Simulation summary

1. clean Si-Co-Si trilayer-terminated CoSi₂(111), I atom (bonded to Co and Si of the surface) of reacted HI (split into I (on Co and Si) and H (on Co)), surface concentration Γ = 0.91 nm⁻²: RPBE ΔSCF on r2SCAN+rVV10 geometries (remark: not checked against measurements; other products may be lower) I 3d5/2 binding energy shift relative to I bonded to H in gas-phase HI (work function of the adsorbate-free surface added) -3.11 eV
2. Y-doped tetragonal (P42/nmc) ZrO₂ with Y on 12.5% of cation sites and compensating vacancies on 3.12% of O sites, fully relaxed Zr₂₈Y₄O₆₂ supercell, one special quasi-random structure: r2SCAN+rVV10 direction-averaged optical permittivity 4.95
3. free-standing HfO₂ slab (parent phase: polar orthorhombic Pca21, orientation: (111), cation layers: 4), uncapped clean surfaces, c-axis polar: HSE06 on r2SCAN+rVV10 geometries (remark: not checked against measurements; the k-mesh can miss a band edge) electron affinity from the bulk CBM at the positive polar surface 1.04 eV, electron affinity χ of the negatively poled surface, referenced to the bulk conduction band minimum 2.91 eV
4. formation of [FeCl₂(OH)(H₂O)]⁻ from [FeCl₂(H₂O)₄] in aqueous solution with release of 2 H₂O and one H⁺: r2SCAN-D4/SMD//B3LYP-D4 with 12 explicit outer waters (remark: the same calculation in ωB97M-V/SMD missed its lab check; the method's mean absolute error on like measurements is 2.6 log units) acid ionization constant (pK_a) at 25 °C 8.1
5. pristine (010) facet of Pnma NiSi (smallest lattice constant b), C atom (in C4H10AlO; bonded to H, O and 2 C) of reacted AlMe2(OiPr) (split into C4H10AlO (on Ni and Si) and CH3 (on Si)), surface concentration Γ = 0.44 nm⁻²: r2SCAN+rVV10 (remark: the thin slab distorts; the surface is metastable, as it has a lower form; other products may be lower) C-H bond distance 1.09 angstrom, C-O bond distance 1.49 angstrom, C-C bond distance 1.51 angstrom, height above the topmost non-hydrogen atom of the adsorbate-free surface 2.9 angstrom
6. P-doped Si₃Ge (P-4m2) with 4.17% of the Si sites substituted (1.5×10²¹ cm⁻³), ordered alloy, periodic array of neutral dopants, site beside 4 Si, at the undoped r2SCAN lattice, site symmetry -42m, no spin-orbit coupling: HSE06 on r2SCAN geometries (remark: this method missed its lab check; another form is close in energy, and other methods may prefer it; the sampled k-points may miss some valleys) Fermi energy measured from the top of the valence band 1.438 eV, m*_opt (electrons) 0.454 m₀, ħω_p 2.14 eV
7. Al adatom on Al-terminated L12 Al3Sc(210), ideal bulk truncation, energetically most favorable termination: PBEsol + transition-state theory with r2SCAN vibrations (remark: the same calculation in r2SCAN missed its lab check on pure metals' adatoms; the barrier is too low for transition-state theory; this ideal face wouldn't be stable in equilibrium) log₁₀(D_∥ / cm² s⁻¹) of the defect at 300 °C, parallel to [001] -3.8
8. wurtzite Al₀.₇₅Sc₀.₂₅N with Be on 8.33% of the cation sites and O on 8.33% of the anion sites, fully relaxed Al₃₂Sc₁₂Be₄N₄₄O₄ supercell, one special quasi-random structure: r2SCAN clamped static relative permittivity perpendicular to the c axis 8.96, static k value along c at fixed strain 12.00
9. first intermediate in the aqueous cleavage of the Si-H bond of Si(OH)2F-H by OH⁻, 3 further explicit waters, etchant at 1 mol/L, associative path; at this point: adduct: B3LYP-D4/C-PCM internuclear distance of the scissile Si–H bond to the leaving group 1.487 angstrom
10. ferroelectric LiNbO₃, interstitial Ta (Taᵢ): r2SCAN (remark: the guest may have taken a host atom's site) Bader charge of the Ta atom in charge state +5 3.03 e
11. Mn solute at the Σ9 (114)[11̄0] STGB in fcc Cu, sitting substitutionally on Cu positions, solute excess counted as 0.92 solute atoms per nm²: PBEsol + Landauer transport (remark: the same calculation in r2SCAN missed its lab check on pure metals' clean boundaries; a lower structure may exist; what a magnetic solute adds depends strongly on the functional; may not be converged) RA_doped − RA_clean 0.039 fΩ m², area-specific resistance 0.157 fΩ m², average probability of electron reflection 15.1 %, areal Landauer conductance 0.9639 ×10¹⁵ S/m²
12. a-In-Ga-O (cation ratio In:Ga = 3:1), In atom (bonded to 5 O at 2.08 to 2.22 Å), melt-quench model no. 2, without defects: HSE06 on r2SCAN geometries (remark: such values missed their lab check, which had only other elements; a learned potential made the glass) ¹¹⁵In quadrupolar coupling constant C_Q 153 MHz
13. sinoite (Si₂ON₂), In substituting for Si (InSi): G0W0@r2SCAN + r2SCAN relaxation energies (remark: an unsure finite-size correction; the host's gap may be too narrow; not converged with the cell's size; not checked against measurements) (−/3−) CTL above the VBM 6.44 eV
14. RuAl (Pm3̄m, No. 221), Nb substituting for Ru (NbRu): r2SCAN + defect scattering theory (remark: not checked against measurements; may not be converged with the cell's size) dρ_0/dc (c → 0) 6.79 μΩ cm per at.%
15. gas-phase negative ion formation via e⁻ + SiHCl₂I → SiCl₂I⁻ + H: B2GP-PLYP-D3(BJ)//ωB97X-D3(BJ) (remark: not checked against measurements) thermodynamic threshold (T = 0 K) 0.67 eV
16. the reaction CHOH* → HCO* + H* on Mo(111): harmonic transition-state theory on rev-vdW-DF2 (remark: this method missed its lab check on barriers) 200 °C forward rate constant, log10(k/s⁻¹) 11.0, 300 °C forward rate constant, log10(k/s⁻¹) 11.4, 400 °C forward rate constant, log10(k/s⁻¹) 11.7, common logarithm of the rate constant of the back reaction in s⁻¹ per site, at 300 °C and unit coverages 2.4
17. Cu in place of one Ta atom 0.9 Å below the N-terminated ε-TaN(10-11) surface: rev-vdW-DF2 (remark: this method missed its lab check on pure metals) Cu_Ta defect formation energy with chemical potentials from solid Cu and solid Ta 2.41 eV, E_seg (vs. equivalent site 3.3 Å deep, negative when this site is preferred) -1.31 eV
18. amorphous Al₂O₃ on an amorphous InGaZn₄O₇ substrate, Ga atom (bonded to 5 O at 1.79 to 2.21 Å; 1.0 Å into the amorphous InGaZn4O7 from the interface) in a stack: HSE06 (remark: one small model of the interface) IAO-derived net atomic charge q(Ga) in the ground state 1.06 e
19. Ge(100)-(2×1) surface made up of H–Ge–Ge–OH dimers with all OH groups on one side of the row, band of the Ge-H stretch of GeH bonded to three Ge (3 modes per cell) at the reacting site before the step O-H* + HfCl4 → O-HfCl3* + HCl, 1.3 nm² per periodic cell: PBEsol ω_harm (intensity-weighted mean) 2009 cm-1
20. InGaZnO₄ in the amorphous phase, Ga atom (bonded to 4 O at 1.82 to 1.88 Å), melt-quench model no. 2, without defects: r2SCAN (remark: such values missed their lab check; a learned potential made the glass) ⁷¹Ga quadrupolar coupling constant C_Q 16.0 MHz, EFG asymmetry parameter η 0.73
21. sublimation Hf2(hmds)2(NMe2)4Cl2(s) → Hf2(hmds)2(NMe2)4Cl2(g), molecular crystal, space group C2/c, Z = 2 in the primitive cell: r2SCAN+rVV10//rev-vdW-DF2 (remark: the same calculation in rev-vdW-DF2 missed its lab check on differences between like compounds) ΔE_sub (static, no vibrations) 172.3 kJ mol⁻¹, approximate solid-to-gas enthalpy change at 298 K (static energy change − 2RT) 167.3 kJ mol⁻¹
22. amorphous In-Ga-Zn oxide (In:Ga:Zn = 3:1:1), O atom (bonded to 2 In and 2 Zn at 2.01 to 2.25 Å), defect-free, quenched sample 4: LAK on r2SCAN geometries (remark: such values missed their lab check; a learned potential made the glass) ¹⁷O C_Q 3.67 MHz
23. gas-phase dissociative electron attachment e⁻ + Zr(OtBu)4 → Zr(OtBu)3 + OtBu⁻: r2SCAN-D4//ωB97X-D3(BJ) (remark: not checked against measurements) thermodynamic threshold (T = 0 K) 3.08 eV
24. TaH2Cp2 adsorbed on Si-terminated TaSi2(10-12): rev-vdW-DF2 shortest Ta–Si bond length between adsorbate and surface 2.69 angstrom, shortest bond from adsorbate Ta to surface Ta 3.61 angstrom, shortest H–Ta bond length between adsorbate and surface 2.13 angstrom, length of the longest Ta-C bond within the adsorbed species 2.42 angstrom, d_max(C-C) within the adsorbate 1.43 angstrom, length of the longest Ta-H bond within the adsorbed species 1.87 angstrom